DFT results

GeO₄Ti(100) surface (Pmn2₁), 5.8 Å thick film; GGA-PBEsol; average distance from each atom to its closest neighbor 1.806 Å; height difference between the highest and lowest nuclei in the film 5.621 Å; minimum atomic pair distance r_min 1.785 Å
MgSnGe2O4, sheet; r²SCAN; average distance from each atom to its closest neighbor 2.023 Å; vertical distance between the top and bottom atoms 2.181 Å; lattice parameter along the a axis 5.216 Å; b 5.235 Å; mean Sn–neighbor distance (4 nearest neighbors) 2.239 Å; mean Ge–neighbor distance (4 nearest neighbors) 2.054 Å